Zr2MnPt9 in P4/mmm
functional: HISS
density of states within about 0.4 eV of the Fermi level: 0.292 states/eV per atom
spin polarisation near the Fermi level: -20.62 %
largest spin moment on one atom: 4.513 μB

Fe6Co2Pt3Ni in Amm2, under biaxial strain of +1.5% in the (100) plane
functional: DFT-PBEsol
density of states within about 0.4 eV of the Fermi level: 1.007 states/eV per atom
spin polarisation near the Fermi level: -34.18 %
largest spin moment on one atom: 2.768 μB
mean in-plane stress, positive in tension: 2.576 GPa

ZrIrCuAl in P4/nmm
functional: WC
density of states within about 0.4 eV of the Fermi level: 0.507 states/eV per atom

Hf4MnGa in P4/mcc
functional: DFT (LDA)
density of states within about 0.4 eV of the Fermi level: 1.209 states/eV per atom

Fe10SnGe in C2/m, lattice fixed to that of Fe10SnPb
functional: DFT (r2SCAN)
density of states within about 0.4 eV of the Fermi level: 0.629 states/eV per atom
spin polarisation near the Fermi level: -48.43 %
largest spin moment on one atom: 2.876 μB

Zr3Bi2As in Cmcm
functional: M11-L
density of states within about 0.4 eV of the Fermi level: 0.498 states/eV per atom

VZr2NbO8 in Cmm2
functional: optB88-vdW
density of states within about 0.4 eV of the Fermi level: 0.314 states/eV per atom
spin polarisation near the Fermi level: 98.83 %
largest spin moment on one atom: 1.683 μB

PdPt3Si4 in P-1, -4.5% strain along [100], no Poisson relaxation
functional: DFT (r2SCAN)
density of states within about 0.4 eV of the Fermi level: 0.227 states/eV per atom
energy relative to the unstrained cell: 29.87 meV/atom
uniaxial stress, positive in tension: -15.21 GPa